CsKH2 [R3m]; DD-RSH-CAM; theoretical direct gap E_g,dir 5.242 eV
RbMnSe2 [I-4m2]; HSE06; volume per atom 29.2 Å³ per atom
SbTaTi [I4/mmm]; PBEsol (remark: without LO-TO splitting); top zone-centre optical mode 249 1/cm
Cl2INa [C2/c]; HSE06; theoretical direct gap E_g,dir 2.821 eV